{"formula": "fcc NpH2", "case": "La at the Np position (La_{Np}), 1/8 substitution", "xc": "PBEsol", "remark": "not the ground state", "cell length a [angstrom]": 5.211, "average distance from the impurity site to the 8 nearest atoms [angstrom]": 2.357, "relative variation of the volume per atom [%]": 4.148}
{"formula": "Pd4Ni2Ge2Si", "sg": "Amm2", "xc": "PBEsol", "remark": "without LO-TO splitting", "ω_max(Γ) [cm^-1]": 384}
{"formula": "FeTa4P", "sg": "P4/mcc", "case": "neutral Fe-site vacancy (V_{Fe}), pure-element reservoirs, 24-atom supercell", "xc": "r²SCAN+rVV10", "formation energy [eV]": 2.3}
{"formula": "Ta2Hf2C3(11-20) slab", "sg": "R3m", "case": "6.4 Å thick layer", "xc": "HSE06", "calculated energy gap [eV]": 0.0}
{"formula": "NiCoRu(110) slab", "sg": "I4mm", "case": "10.8 Å thick layer", "xc": "PBEsol", "WF [eV]": 5.0}
{"formula": "LaNi2Al3", "sg": "P6/mmm", "case": "Y substituting for La, 1 in 9", "xc": "HSE06", "N(E) within ~0.4 eV of EF [states/eV per atom]": 0.480}
{"formula": "CuCs2BrCl6(100) slab", "sg": "I4/mmm", "case": "7.5 Å thick layer", "xc": "HSE06", "calculated minimum direct band gap [eV]": 1.795}
{"formula": "C15 Cr2Zr", "sg": "Fd-3m", "case": "W at the Zr position (W_{Zr}), 1/8 substitution", "xc": "PBEsol", "ΔE_sub [eV]": 0.3}
{"formula": "η-Cu3Ti3O", "case": "Ag at the Cu position (Ag_{Cu}) (6-fold site), 1/12 substitution", "xc": "r2SCAN", "N(E) within ~0.4 eV of EF [states/eV per atom]": 0.846}
{"formula": "Ti2La3N6", "sg": "I4/mmm", "xc": "PBEsol", "N(E) within ~0.4 eV of EF [states/eV per atom]": 0.323, "isotropic shear modulus μ (Hill approximation) [GPa]": 76.89, "VRH Young's modulus [GPa]": 199.9, "stiffness matrix element C11 [GPa]": 273.2, "stiffness matrix element C12 [GPa]": 131.6, "stiffness matrix element C13 [GPa]": 102.7}
{"formula": "GaPtMg2Sr", "case": "(100)-oriented film, ~9 Å thick, outermost Ga replaced by Si", "xc": "HSE06", "WF [eV]": 3.5}
{"formula": "RhLaP", "sg": "I4_1md", "case": "Sr at the La position (Sr_{La}), 1/10 substitution", "xc": "r2SCAN", "ΔE_sub [eV]": 1.1}
{"formula": "Al3Co2Ir", "sg": "P4/mmm", "case": "neutral Ir-on-Al antisite (Ir_{Al}) (next to 6 Al and 8 Co), 24 atoms per supercell", "xc": "HSE12", "N(E) within ~0.4 eV of EF [states/eV per atom]": 0.230, "spin polarization near EF [%]": -15.48, "total magnetization of the cell [Bohr magnetons]": 10.26, "maximum local spin moment [Bohr magnetons]": 1.471}
{"formula": "In2CuAgTe4", "sg": "I-42m", "xc": "PBEsol", "isotropic shear modulus μ (Hill approximation) [GPa]": 17.06, "VRH Young's modulus [GPa]": 45.74, "stiffness matrix element C11 [GPa]": 62.04, "stiffness matrix element C12 [GPa]": 40.97, "stiffness matrix element C13 [GPa]": 40.84, "stiffness matrix element C33 [GPa]": 61.38}
{"formula": "TaTiC2", "sg": "P4/mmm", "xc": "PBEsol", "remark": "doubtful", "N(E) within ~0.4 eV of EF [states/eV per atom]": 0.265}
{"formula": "YLa5As6", "sg": "C2/m", "case": "neutral As-site vacancy (V_{As}) (site 2 of 2), pure-element reservoirs, 36-atom supercell", "xc": "LDA", "remark": "doubtful: it includes the strain energy of another functional's geometry", "formation energy [eV]": 3.4}
{"formula": "Zn2Fe(001) slab", "sg": "I4_1/amd", "case": "16.3 Å thick layer", "xc": "r2SCAN", "net magnetization [μ_B/atom]": 0.9}
{"formula": "Si2C3", "sg": "Cm", "case": "neutral C-site vacancy (V_{C}) (site 3 of 6), 50-atom simulation cell, Si-rich chemical potentials", "xc": "PET-OMat-S+D3(BJ) (machine-learned potential)", "formation energy [eV]": 3.2}
{"formula": "NbFeSr2O6", "sg": "P2_1/c", "xc": "PBEsol0", "remark": "not the ground state", "calculated largest energy gap near the Fermi level [eV]": 3.441, "calculated energy separation between the highest filled and lowest empty states [eV]": 3.441, "maximum local spin moment [Bohr magnetons]": 4.188, "experiment": "NbFeSr2O6 (cubic double perovskite, Fm-3m): band gap 2.06 eV"}
{"formula": "Rh2IrTi3(101) slab", "sg": "P4/mmm", "case": "8.4 Å thick layer", "xc": "PBEsol", "E_surf [J/m²]": 2.5}
{"formula": "In4S3Se3(100) slab", "sg": "C2", "case": "9.8 Å thick layer", "xc": "HSE06", "calculated minimum direct band gap [eV]": 1.581}
{"formula": "Co4CaAs2", "case": "(100)-oriented film, roughly 14 angstroms thick, using the ordered phase's crystallographic axes, outermost arsenic atoms replaced by phosphorus", "xc": "HSE06", "calculated energy gap [eV]": 0.0}
{"formula": "Al2BaSi2", "sg": "I4/mmm", "case": "neutral Si-site vacancy (V_{Si}), pure-element reservoirs, 25-atom supercell", "xc": "OFR2", "remark": "doubtful: it includes the strain energy of another functional's geometry", "formation energy [eV]": 1.0}
{"formula": "NaIBr2(11-20) slab", "sg": "P6_3/mmc", "case": "6.9 Å thick layer", "xc": "HSE06", "ionization energy [eV]": 6.7}